- In4AlP5 [I-4]: PET-OMat-S (machine-learned potential) Voigt–Reuss–Hill shear modulus 34.50 GPa, E_Hill 87.58 GPa, C11 101.8 GPa, C12 39.99 GPa, C13 48.11 GPa, C33 93.66 GPa